When an In atom (neighbours O at 2.08, 2.14, 2.26 and 2.31 Å; nearest metal Zn at 3.21 Å; 1.8 Å from the defect) with the most spin in its sphere at an O vacancy (charge +1; the missing O was bonded to 1 In, 1 Ga and 1 Zn; nearest metals In at 1.8 Å, Zn at 2.1 Å, Ga at 2.8 Å, In at 3.0 Å and Ga at 3.3 Å) in amorphous InGaZnO4 of low density (5.24 g/cm³) is calculated with HSE06 on r2SCAN geometries (remark: not checked against measurements; a learned potential made the glass; this method's Ga and In couplings were 30 to 70% too small in two measured radicals; the isotropic part lacks core polarization; this form is never the stable one in HSE06), the a$_{iso}$(¹¹⁵In) is 5254 MHz, the ¹¹⁵In hyperfine coupling tensor principal component (smallest in magnitude) is 5157 MHz, the intermediate-magnitude principal value of the ¹¹⁵In hyperfine tensor is 5159 MHz and the largest-magnitude eigenvalue of the In-115 hyperfine matrix is 5446 MHz.